First-principles data

Compound & Symmetry & Case & Functional & WF [eV] \\
\hline
Si3TiW4 & I4/mcm, tetragonal & (411) face & r2SCAN & 4.3 \\